Crystal, Case, Theory, Remark, Result
"Pca2_1 ZrO2:(Gd,Ga) with 6.25% Gd and 6.25% Ga on the cation sublattice and 3.12% charge-compensating V_O on the O sublattice", "zero external stress, random alloy modelled by one Zr28Gd2Ga2O62 SQS", r²SCAN+rVV10, -, effective CN of Gd 6.7; mean Gd bond length 2.306 Å; effective CN of Zr 6.5; mean Zr bond length 2.138 Å; effective CN of Ga 4.9; mean Ga bond length 1.957 Å
Gd/Nb co-doped tetragonal HfO2 (P42/nmc) with 6.25% Gd and 6.25% Nb on the cation sites, "zero external stress, random alloy modelled by one Hf28Gd2Nb2O64 SQS", r²SCAN+rVV10, "the tetragonal cell is distorted, and is tetragonal only on average", effective CN of Gd 7.7; mean Gd bond length 2.334 Å; effective CN of Hf 6.6; mean Hf bond length 2.135 Å; effective CN of Nb 4.5; mean Nb bond length 1.924 Å
polar orthorhombic (Pca21) Hf0.5Zr0.5O2 with Gd on 6.25% of the cation sites and compensating vacancies on 1.56% of the O sites, "(001) film, in-plane biaxial strain 0%, a single quasi-random Hf15Zr15Gd2O63 configuration", r²SCAN+rVV10, -, effective CN of Gd 6.4; mean Gd bond length 2.294 Å; effective CN of Hf 6.7; mean Hf bond length 2.131 Å; effective CN of Zr 6.6; mean Zr bond length 2.142 Å
t-HfO2 (space group P42/nmc) co-doped with 3.12% Gd and 3.12% Sc on cation sites plus 1.56% compensating V_O per O site, "zero external stress, random alloy modelled by one Hf30GdScO63 SQS", r²SCAN+rVV10, "the tetragonal cell is distorted, and is tetragonal only on average", effective CN of Gd 7.6; mean Gd bond length 2.347 Å; effective CN of Hf 6.6; mean Hf bond length 2.134 Å; effective CN of Sc 5.6; mean Sc bond length 2.116 Å
polar orthorhombic (Pca21) ZrO2 with Gd on 6.25% of the cation sites and compensating vacancies on 1.56% of the O sites, "in-plane cell vectors of the polar phase's (001) plane scaled by -3% biaxial strain, own orientation of lowest energy, one special quasi-random Zr30Gd2O63 cell", r²SCAN+rVV10, -, effective CN of Gd 6.8; mean Gd bond length 2.309 Å; effective CN of Zr 6.6; mean Zr bond length 2.133 Å; effective CN of O 3.4; mean O bond length 2.137 Å
antipolar Pbca HfO2 co-doped with 6.25% Gd and 6.25% Sc on the cation sublattice and charge-compensated by 3.12% vacancies on the O sublattice, "zero external stress, random alloy modelled by one Hf28Gd2Sc2O62 SQS", r²SCAN+rVV10, -, effective CN of Gd 6.9; mean Gd bond length 2.323 Å; effective CN of Hf 6.5; mean Hf bond length 2.121 Å; effective CN of Sc 6.3; mean Sc bond length 2.136 Å
monoclinic (P21/c) ZrO2 with Gd on 12.5% of the cation sites and Nb on 12.5% of the cation sites, "stress-free, one quasi-random Zr24Gd4Nb4O64 cell", r²SCAN+rVV10, -, effective CN of Gd 6.7; mean Gd bond length 2.279 Å; effective CN of Zr 6.7; mean Zr bond length 2.145 Å; effective CN of Nb 6.3; mean Nb bond length 2.042 Å
"tetragonal (P42/nmc) Hf0.5Zr0.5O2 with Gd on 6.25% of the cation sites, Sc on 6.25% of the cation sites and compensating vacancies on 3.12% of the O sites", "stress-free, one quasi-random Hf14Zr14Gd2Sc2O62 cell", r²SCAN+rVV10, -, effective CN of Gd 7.9; mean Gd bond length 2.343 Å; effective CN of Hf 6.7; mean Hf bond length 2.135 Å; effective CN of Zr 6.7; mean Zr bond length 2.159 Å
antipolar Pbca Hf0.5Zr0.5O2 co-doped with 6.25% Gd on the cation sublattice and 3.12% F on the anion sublattice, "zero external stress, random alloy modelled by one Hf15Zr15Gd2O62F2 SQS", r²SCAN+rVV10, -, effective CN of Gd 7.0; mean Gd bond length 2.281 Å; effective CN of Hf 6.8; mean Hf bond length 2.136 Å; effective CN of Zr 6.8; mean Zr bond length 2.151 Å
"monoclinic (P21/c) Hf0.5Zr0.5O2 with Gd on 12.5% of the cation sites, Ce on 6.25% of the cation sites and compensating vacancies on 3.12% of the O sites", "stress-free, one quasi-random Hf13Zr13Gd4Ce2O62 cell", r²SCAN+rVV10, -, effective CN of Gd 6.7; mean Gd bond length 2.307 Å; effective CN of Hf 6.4; mean Hf bond length 2.119 Å; effective CN of Zr 6.5; mean Zr bond length 2.138 Å
"tetragonal (P42/nmc) HfO2 with Gd on 6.25% of the cation sites, Si on 3.12% of the cation sites and compensating vacancies on 1.56% of the O sites", "stress-free, one quasi-random Hf29Gd2SiO63 cell", r²SCAN+rVV10, "the tetragonal cell is distorted, and is tetragonal only on average; the atoms moved further after the cell was relaxed, which leaves some stress", effective CN of Gd 7.9; mean Gd bond length 2.352 Å; effective CN of Hf 6.6; mean Hf bond length 2.129 Å; effective CN of Si 4.0; mean Si bond length 1.661 Å
t-ZrO2 (space group P42/nmc) co-doped with 6.25% Gd and 6.25% Sc on cation sites plus 3.12% compensating V_O per O site, "zero external stress, random alloy modelled by one Zr28Gd2Sc2O62 SQS", r²SCAN+rVV10, -, effective CN of Gd 7.9; mean Gd bond length 2.349 Å; effective CN of Zr 6.8; mean Zr bond length 2.157 Å; effective CN of Sc 6.2; mean Sc bond length 2.159 Å
"Gd-doped, O-deficient tetragonal HfO2 (P42/nmc) with Gd on 6.25% of cation sites and compensating vacancies on 1.56% of O sites", "in-plane cell vectors of the polar phase's (111) plane scaled by +3% biaxial strain, own orientation of lowest energy, one special quasi-random Hf30Gd2O63 cell", r²SCAN+rVV10, "the tetragonal cell is distorted, and is tetragonal only on average", effective CN of Gd 7.5; mean Gd bond length 2.356 Å; effective CN of Hf 6.4; mean Hf bond length 2.132 Å; effective CN of O 3.3; mean O bond length 2.143 Å
Gd/Ta co-doped tetragonal HfO2 (P42/nmc) with 12.5% Gd and 12.5% Ta on the cation sites, "zero external stress, random alloy modelled by one Hf24Gd4Ta4O64 SQS", r²SCAN+rVV10, -, effective CN of Gd 7.8; mean Gd bond length 2.344 Å; effective CN of Hf 6.7; mean Hf bond length 2.142 Å; effective CN of Ta 4.9; mean Ta bond length 1.955 Å
dual cation-doped m-ZrO2 (P21/c) with Gd on 12.5% and Ge on 6.25% of cation sites and charge-compensating vacancies on 3.12% of O sites, "zero external stress, random alloy modelled by one Zr26Gd4Ge2O62 SQS", r²SCAN+rVV10, -, effective CN of Gd 6.4; mean Gd bond length 2.290 Å; effective CN of Zr 6.3; mean Zr bond length 2.128 Å; effective CN of Ge 5.7; mean Ge bond length 1.906 Å
dual cation-doped m-Hf0.5Zr0.5O2 (P21/c) with Al on 6.25% and Gd on 6.25% of cation sites and charge-compensating vacancies on 3.12% of O sites, "zero external stress, random alloy modelled by one Hf14Zr14Al2Gd2O62 SQS", r²SCAN+rVV10, a more distorted form of the stress-free monoclinic phase is lower, effective CN of Gd 6.8; mean Gd bond length 2.287 Å; effective CN of O 3.3; mean O bond length 2.115 Å
t-ZrO2 (space group P42/nmc) co-doped with 6.25% Gd and 3.12% Ce on cation sites plus 1.56% compensating V_O per O site, "zero external stress, random alloy modelled by one Zr29Gd2CeO63 SQS", r²SCAN+rVV10, -, effective CN of Gd 7.8; mean Gd bond length 2.345 Å; effective CN of Zr 6.7; mean Zr bond length 2.156 Å; effective CN of Ce 7.8; mean Ce bond length 2.318 Å
antipolar Pbca HfO2 co-doped with 6.25% Gd and 3.12% Ti on the cation sublattice and charge-compensated by 1.56% vacancies on the O sublattice, "zero external stress, random alloy modelled by one Hf29Gd2TiO63 SQS", r²SCAN+rVV10, -, effective CN of Gd 6.8; mean Gd bond length 2.295 Å; effective CN of Hf 6.7; mean Hf bond length 2.129 Å; effective CN of Ti 5.6; mean Ti bond length 1.965 Å
dual cation-doped m-Hf0.5Zr0.5O2 (P21/c) with Y on 6.25% and Gd on 6.25% of cation sites and charge-compensating vacancies on 3.12% of O sites, "zero external stress, random alloy modelled by one Hf14Zr14Y2Gd2O62 SQS", r²SCAN+rVV10, -, effective CN of Gd 6.6; mean Gd bond length 2.310 Å; effective CN of O 3.4; mean O bond length 2.141 Å
polar orthorhombic (Pca21) HfO2 with Gd on 6.25% of the cation sites and compensating vacancies on 1.56% of the O sites, "zero external stress, random alloy modelled by one Hf30Gd2O63 SQS", r²SCAN+rVV10, -, effective CN of Gd 6.4; mean Gd bond length 2.290 Å; effective CN of Hf 6.7; mean Hf bond length 2.129 Å; effective CN of O 3.4; mean O bond length 2.134 Å
t-Hf0.5Zr0.5O2 (space group P42/nmc) co-doped with 3.12% Gd and 3.12% Sc on cation sites plus 1.56% compensating V_O per O site, "zero external stress, random alloy modelled by one Hf15Zr15GdScO63 SQS", r²SCAN+rVV10, -, effective CN of Gd 7.8; mean Gd bond length 2.344 Å; effective CN of Hf 6.6; mean Hf bond length 2.140 Å; effective CN of Zr 6.8; mean Zr bond length 2.156 Å
dual cation-doped m-HfO2 (P21/c) with Gd on 6.25% and Ce on 3.12% of cation sites and charge-compensating vacancies on 1.56% of O sites, "zero external stress, random alloy modelled by one Hf29Gd2CeO63 SQS", r²SCAN+rVV10, -, effective CN of Gd 6.7; mean Gd bond length 2.291 Å; effective CN of Hf 6.6; mean Hf bond length 2.126 Å; effective CN of Ce 6.0; mean Ce bond length 2.248 Å
polar orthorhombic (Pca21) Hf0.5Zr0.5O2 with Gd on 12.5% of the cation sites and compensating vacancies on 3.12% of the O sites, "(111) film, in-plane biaxial strain -2%, a single quasi-random Hf14Zr14Gd4O62 configuration", r²SCAN+rVV10, -, effective CN of Gd 6.9; mean Gd bond length 2.312 Å; effective CN of Hf 6.5; mean Hf bond length 2.113 Å; effective CN of Zr 6.6; mean Zr bond length 2.135 Å
dual cation-doped m-HfO2 (P21/c) with Gd on 12.5% and Ce on 6.25% of cation sites and charge-compensating vacancies on 3.12% of O sites, "zero external stress, random alloy modelled by one Hf26Gd4Ce2O62 SQS", r²SCAN+rVV10, -, effective CN of Gd 6.6; mean Gd bond length 2.306 Å; effective CN of Hf 6.5; mean Hf bond length 2.122 Å; effective CN of Ce 6.7; mean Ce bond length 2.270 Å